(100)-oriented monoclinic CoFe2Ni2Pd surface (No. 12), slab thickness = 7.5 Å by DFT-r2SCAN -> surface energy 2.07 J/m2
monoclinic Ga9Sr5 (No. 12), neutral missing strontium atom (v_Sr) (18-fold site), 42-atom host supercell by DFT-r2SCAN -> density of states within about 0.4 eV of the Fermi level 0.362 states/eV per atom
(001)-oriented monoclinic Se4Sn3 surface (No. 12), slab thickness = 6.2 Å by vdW-DF2 (remark: doubtful: it includes the strain energy of another functional's geometry) -> surface energy 0.43 J/m2
trigonal Au2BaCaSb2 (No. 164), neutral missing gold atom (v_Au), pure-element reservoirs, 24-atom supercell by DFT-r2SCAN -> formation energy 0.73 eV